With DFT-HSE06, we obtain for regular Si-O bonding site near the all-amorphous interface of Y$_{2}$O$_{3}$ on SiO$_{2}$ (0.7 Å into the amorphous SiO2 from interface 1, total charge 0, reaction: among the atoms of Si-O + a free H atom, a step that breaks Y-O, Y-O and Si-O and forms Y-O, Y-O, Y-O and O-H) (remark: one path at one site in one model; an end point may not be fully relaxed; may include a change elsewhere in the stack; not checked against measurements) an energy difference between final and initial states, E$_{f}$ − E$_{i}$ of -0.66 eV.
Calculations on an O vacancy near the interface of amorphous HfO$_{2}$ on monolayer MoS$_{2}$ (3.1 Å into the amorphous HfO2 from interface 1, total charge +2, reaction: among the atoms of H in the O vacancy + H on a nearby anion, a step that breaks O-H and forms Hf-H, O-H and O-H) with r2SCAN+rVV10 (remark: one path at one site in one model; not checked against measurements) yield an energy difference between final and initial states, E$_{f}$ − E$_{i}$ of 0.34 eV.
Calculations on an O vacancy near the interface of amorphous Al$_{2}$O$_{3}$ on monolayer WSe$_{2}$ (1.7 Å into the amorphous Al2O3 from interface 1, total charge +2, reaction: H in the O vacancy + H on a nearby anion → the vacancy + H2) with HSE06+D3(BJ) (remark: one path at one site in one model; the vacancy has moved by the end; may include a change elsewhere in the stack; the reactants have a lower arrangement; not checked against measurements) yield an energy difference between final and initial states, E$_{f}$ − E$_{i}$ of -1.02 eV.
With RPBE, we obtain for V_O near the SiO$_{2}$/Si$_{0.5}$Ge$_{0.5}$(001) interface, Si$_{0.5}$Ge$_{0.5}$ strained to Si (2.0 Å into the amorphous SiO2 from interface 1, total charge 0, reaction: Si-Si + HF → Si-F + H-Si) (remark: one path at one site in one model; an end point may not be fully relaxed; the path dips below its end; the products have a lower arrangement; not checked against measurements) an energy difference between final and initial states, E$_{f}$ − E$_{i}$ of -0.36 eV.